{"compound": "cubic Cu", "space_group": "Fm-3m", "system": "pair of substitutional tantalum (replacing copper) and interstitial nitrogen atoms, 108-site supercell, 1.90 Å apart, sharing 4 host neighbours, N beside 5 Cu", "method": "r2SCAN", "remark": "not checked against measurements", "Eb (positive if bound) [eV]": 1.361}
{"compound": "Al", "space_group": "Fm-3m", "system": "O-P pair (interstitial O and P on Al's site), 108-site supercell, 4.57 Å apart, sharing 1 host neighbour, O beside 4 Al", "method": "RPBE on rescaled r2SCAN geometries", "remark": "not checked against measurements; takes r2SCAN's k-mesh correction, which is too large for this functional", "Eb (positive if bound) [eV]": 0.044}